Calculated properties

With r2SCAN, we obtain for cubic BN (F-43m) with Si on 1.56% of the N sites (1.3×10²¹ cm⁻³) (periodic array of neutral dopants, at the undoped r2SCAN lattice, site symmetry 3m, no spin-orbit coupling) (remark: not checked against measurements; another form is close in energy, and other methods may prefer it) a calculated mean energy of the second-lowest minority-spin Si p level in the gap (above the valence band edge) of 2.65 eV, a calculated bottom of the second-lowest minority-spin Si p level in the gap (above the valence band edge) of 2.51 eV, a calculated top of the second-lowest minority-spin Si p level in the gap (above the valence band edge) of 2.87 eV, a filling of the second-lowest minority-spin Si p level in the gap of 0.0 % and a share on Si of the second-lowest minority-spin Si p level in the gap of 27 %.